crystal, symmetry, system, method, remark, surface energy [J/m2]
MgTi2Mo, P4/mmm, "(110) surface, 11.4 Å film", r²SCAN+rVV10, doubtful: it includes the strain energy of another functional's geometry, 2.1
rhombohedral Al2B3P4As, R3m, "(11-20) face, 3.5 Å film", r²SCAN+D4, -, 0.8